In2AlN3 in Cmc2_1, #36, at a temperature of 600 K | r2SCAN | lattice thermal conductivity 20 W/(m K) | isotopically pure lattice thermal conductivity 20 W/(m K) | lattice thermal conductivity in 100 nm grains 8.4 W/(m K) | lattice thermal diffusivity 7.1 mm²/s | isochoric heat capacity 2.78 MJ/(m³ K) | heat capacity weighted anharmonic linewidth percent of frequency 0.90